Calculations on the activated complex through which WH2F4 and AlH3 exchange ligands in the gas phase to form WH3F3 and AlH2F (reaction path with 2S+1 = 1) with ωB97X-D3(BJ) yield a length of the forming Al–F bond of 1.78 Å and a Mayer bond order of the incipient Al···F bond of 0.68.

Calculations on the reactant complex of the gas-phase ligand exchange AlHF2 + AlH3 → AlH2F + AlH2F (singlet state) with ωB97X-D3(BJ) yield an interatomic distance R(Al-F) for the bond cleaved during the reaction of 1.65 Å, a bond order (Mayer) of the Al–F bond broken on going from reactants to products of 1.12, an interatomic distance R(Al-H) for the bond cleaved during the reaction of 1.75 Å, a bond order (Mayer) of the Al–H bond broken on going from reactants to products of 0.46, an aluminum–hydrogen distance for the bond that the reaction forms of 1.71 Å and a Mayer bond order of the Al–H bond formed in the reaction of 0.49.